Computed values

zinc-blende copper(I) chloride (F-43m) by PBE0 → TO phonon at Γ 147 cm⁻¹; vs lab value: zone-centre TO phonon = 20.2 meV, or 163 cm⁻¹ (zincblende, 4 K)
LaVO4 (P21/c) by PBE0 (remark: the highest polar mode's) → TO phonon at Γ 910 cm⁻¹